First-principles data

Task: estimate the PBEsol (partly with r2SCAN force constants) + T-matrix and Boltzmann transport result for a Se(As) center in cubic BAs in #216 (q = +1, defect density 1×10²⁰ cm⁻³, without phonon-carrier scattering) (remark: the same calculation in r2SCAN missed its lab check on dopants that give free carriers).
Answer: reduction of the lattice thermal conductivity at 300 K 40 % and added thermal resistivity at 300 K 0.52 m K/kW

Q: What does HSE06 (partly with r2SCAN force constants) + T-matrix and Boltzmann transport give for a Si(Ga) center in alpha-Ga₂O₃ in #167 (defect charge +1, conc. 1E20 cm-3, w/o free-carrier scattering, directional avg.) (remark: the same calculation in r2SCAN missed its lab check on dopants that give free carriers; the defect's scattering is probably a little low)?
A: The reduction of the lattice thermal conductivity at 300 K is 5.8 % and the added thermal resistivity at 300 K is 4.2 m K/kW.

Q: What does HSE06 (partly with r2SCAN force constants) + T-matrix and Boltzmann transport give for vanadium on the indium site in cubic InP in #216 (charge q = 0, 2S = 2, n_def = 1×10²⁰ cm⁻³) (remark: the same calculation in r2SCAN missed its lab check; leaves out scattering by the defect's spin or reorientation)?
A: The reduction of the lattice thermal conductivity at 300 K is 48 % and the added thermal resistivity at 300 K is 13 m K/kW.

Task: estimate the HSE06 (partly with r2SCAN force constants) + T-matrix and Boltzmann transport result for a Be(Si) center in c-Si (q = -2, defect density 1×10²⁰ cm⁻³, without phonon-carrier scattering) (remark: the same calculation in r2SCAN missed its lab check on dopants that give free carriers).
Answer: reduction of the lattice thermal conductivity at 300 K 19 % and added thermal resistivity at 300 K 1.3 m K/kW

Task: estimate the HSE06 (partly with r2SCAN force constants) + T-matrix and Boltzmann transport result for interstitial Si in diamond-cubic Ge in Fd-3m (neutral, 1e20 defects/cm³) (remark: the same calculation in r2SCAN missed its lab check; from a small supercell, whose images affect the defect strongly).
Answer: reduction of the lattice thermal conductivity at 300 K 44 % and added thermal resistivity at 300 K 12 m K/kW

Q: What does r2SCAN + T-matrix and Boltzmann transport give for the Si vacancy in zinc-blende SiC (q = +2, defect density 1×10²⁰ cm⁻³, without phonon-carrier scattering) (remark: this method missed its lab check on dopants that give free carriers; the defect's scattering is probably a little low; may not be converged in the phonon mesh; the change in the bonds probably reaches beyond the atoms calculated; rough, as its electronic state depends on the k-points; a lower structure may have been missed; this charge state may not be the stable one)?
A: The reduction of the lattice thermal conductivity at 300 K is 63 % and the added thermal resistivity at 300 K is 3.3 m K/kW.

Q: What does HSE06 (partly with r2SCAN force constants) + T-matrix and Boltzmann transport give for the Zn vacancy in wurtzite ZnO in #186 (defect charge -2, conc. 1E20 cm-3, w/o free-carrier scattering, directional avg.) (remark: the same calculation in r2SCAN missed its lab check on dopants that give free carriers; the defect's scattering is probably a little low; a lower structure may have been missed; this charge state may not be the stable one; rough, as an atom is too loosely held to be harmonic)?
A: The reduction of the lattice thermal conductivity at 300 K is 52 % and the added thermal resistivity at 300 K is 20 m K/kW.

Task: estimate the r2SCAN + T-matrix and Boltzmann transport result for a La(In) center in bixbyite In₂O₃ (1 × 10²⁰ cm⁻³ neutral defects on C2 indium sites) (remark: this method missed its lab check).
Answer: reduction of the lattice thermal conductivity at 300 K 12 % and added thermal resistivity at 300 K 11 m K/kW

Q: What does r2SCAN + T-matrix and Boltzmann transport give for interstitial Ni in zinc-blende AlAs in F-43m (neutral, 1e20 defects/cm³) (remark: this method missed its lab check)?
A: The reduction of the lattice thermal conductivity at 300 K is 63 % and the added thermal resistivity at 300 K is 17 m K/kW.

Q: What does HSE06 (partly with r2SCAN force constants) + T-matrix and Boltzmann transport give for a substitutional Bi impurity at the Al site in wurtzite aluminum nitride (defect charge +2, conc. 1E20 cm-3, w/o free-carrier scattering, directional avg.) (remark: the same calculation in r2SCAN missed its lab check on dopants that give free carriers; the defect's scattering is probably a little low; from a small supercell, whose images affect the defect strongly)?
A: The reduction of the lattice thermal conductivity at 300 K is 69 % and the added thermal resistivity at 300 K is 6.6 m K/kW.

Task: estimate the r2SCAN + T-matrix and Boltzmann transport result for an O(As) center in cubic GaAs (q = +1, defect density 1×10²⁰ cm⁻³, without phonon-carrier scattering) (remark: this method missed its lab check on dopants that give free carriers; the defect's scattering is probably a little low).
Answer: reduction of the lattice thermal conductivity at 300 K 50 % and added thermal resistivity at 300 K 23 m K/kW

Task: estimate the r2SCAN + T-matrix and Boltzmann transport result for Au on C's site in C in Fd-3m (neutral, 3 unpaired electrons, 1e20 defects/cm³) (remark: this method missed its lab check; leaves out scattering by the defect's spin or reorientation).
Answer: reduction of the lattice thermal conductivity at 300 K 81 % and added thermal resistivity at 300 K 1.8 m K/kW